Crystal, Case, Method, Remark, Activation energy relative to the separately adsorbed reactants [eV]
the reaction Rh(CH2CHCH2)3* + H* → Rh(CH2CHCH2)2* + CH3CHCH2* on Rh(111), -, optB88-vdW//rev-vdW-DF2, "the same calculation in rev-vdW-DF2 missed its lab check; the barrier may be far too high, as the path may not begin at the reactant's lowest pose; only an estimate, as no saddle converged", 0.76
surface reaction hfac(ads) + CH3OH(ads) → Hhfac(ads) + CH3O(ads) on Ir(211), "Hhfac: hexafluoroacetylacetone (enol), hfac: hexafluoroacetylacetonate", r²SCAN+rVV10//rev-vdW-DF2, the same calculation in rev-vdW-DF2 missed its lab check, 0.17